## m-HfO2(-111) with surface hydroxyls present as bridging OH (2.3 nm⁻²) and terminal OH (2.3 nm⁻²), HfCl4 adsorbed on a full inhibitor layer of aniline (bound by aniline + OH* → C6H6N* + H2O; 4.6 per nm²), less one molecule per cell,, supercell area 1.31 nm², p_gas = 10 Pa
transition-state theory on optB88-vdW//r2SCAN+rVV10 results
remark: not checked against measurements; with estimated vibrations
lg θeq for molecular adsorption at 250 °C, with no reactions considered: -7.9

## bare (0001) face of ruthenium, reaction MoCl5 → MoCl4* + Cl* at a full inhibitor layer of butylphosphonic acid (bound by BuPO3H2 → PC4H10O3* + ½ H2; 5.7 per nm²), less one molecule per cell,, supercell area 1.57 nm², p_gas = 10 Pa
transition-state theory on r2SCAN+rVV10 results
remark: not checked against measurements; an inhibitor lifts off the surface, over an unknown barrier; each molecule is taken to wait as the bound ion; from a constrained structure, not a true saddle; includes a rearrangement of the surface; other bonds change too; the adsorbed precursor is ionized, so this holds only at about one per cell; the inhibitors move aside, over an unknown barrier; the reference layer relaxed to a lower form; the top may be a constrained point on the way into the layer; with estimated vibrations
lg(A/s⁻¹) for the forward reaction of the adsorbed reactant, T = 400 °C: 11.8

## methylated a-SiO2 representing SiOCH, with surface densities of 2.8 nm⁻² for Si-CH3 and 1.4 nm⁻² for OH, tricarbonyl(trimethylenemethane)ruthenium adsorbed on a full inhibitor layer of (3-aminopropyl)triethoxysilane (bound by APTES + H* → SiC7H18NO2* + C2H6O; 0.7 per nm²), supercell area 1.45 nm², p_gas = 10 Pa
transition-state theory on optB88-vdW//r2SCAN+rVV10 results
remark: not checked against measurements; one patch of a glass that a learned potential made; the slab may have a lower form; with estimated vibrations
lg θeq for molecular adsorption at 250 °C, with no reactions considered: -6.0

## bare TiN(100), reaction [CH3O]* + Mo(CO)6 → [CH3O]Mo(CO)5* + CO at a full inhibitor layer of trimethoxy(propyl)silane (bound by Si(nPr)(OMe)3 → SiC5H13O2* + CH3O*; 1.7 per nm²), 1.78 nm² cell
optB88-vdW//r2SCAN+rVV10 results
remark: not checked against measurements
E(adsorbed products) − E(separated reactants): 0.12 eV

## bare Cu(111), (cyclopentadienyl)trimethoxohafnium adsorbed on a full inhibitor layer of acetic acid (bound by AcOH → C2H3O2* + ½ H2; 6.7 per nm²), less one molecule per cell,, 1.48 nm² cell
transition-state theory on r2SCAN+rVV10 results
remark: not checked against measurements; with estimated vibrations
Arrhenius Ea for molecular desorption at 250 °C: 0.71 eV
log10(ν_des / s⁻¹) for desorption of the intact molecule at 250 °C: 18.3
base-10 logarithm of the rate constant for desorption of the intact molecule in s⁻¹ at 150 °C: 9.9
base-10 logarithm of the rate constant for desorption of the intact molecule in s⁻¹ at 250 °C: 11.5
base-10 logarithm of the rate constant for desorption of the intact molecule in s⁻¹ at 350 °C: 12.6

## bare (110) face of tungsten, reaction Hf(NMe2)4 → C8H23HfN4* + H* (by C-H scission; Hf(NMe2)4 = tetrakis(dimethylamido)hafnium) at a full inhibitor layer of pentanenitrile (bound by BuCN → C5H8N* + ½ H2; 2.7 per nm²), less one molecule per cell,, supercell area 1.48 nm², p_gas = 10 Pa
transition-state theory on rev-vdW-DF2//r2SCAN+rVV10 results
remark: not checked against measurements; an unconfirmed saddle; assumes that the H is carried off; its electronic state is in doubt; other bonds change too; with estimated vibrations
log10 of net reaction events per site per second at 150 °C, disregarding competing reactions: -1.3
log10 of net reaction events per site per second at 250 °C, disregarding competing reactions: -2.4
log10 of net reaction events per site per second at 350 °C, disregarding competing reactions: -3.0

## amorphous Si3N4 with surface densities of 4.3 NH2 and 4.3 NH per nm², bis(ethylcyclopentadienyl)ruthenium adsorbed on a full inhibitor layer of 1,2-ethanedithiol (bound by ethanedithiol + NH2* → C2H5S2* + NH3; 3.4 per nm²), less one molecule per cell,, slab cell with a surface area of 1.16 nm²
optB88-vdW//r2SCAN+rVV10 results
remark: not checked against measurements; one patch of a glass that a learned potential made; the reference layer relaxed to a lower form; the slab has a lower form
molecular E_ads, negative for exothermic adsorption: -1.10 eV

## amorphous Al2O3 with 7.2 OH per nm², Mo(CO)6 adsorbed on a full inhibitor layer of octylphosphonic acid (bound by OctPO3H2 → OctPO3H2*; 4.5 per nm²), less one molecule per cell,, 1.11 nm² cell
optB88-vdW//r2SCAN+rVV10 results
remark: not checked against measurements; one patch of a glass that a learned potential made; the reference layer relaxed to a lower form; the slab has a lower form
molecular E_ads, negative for exothermic adsorption: -0.84 eV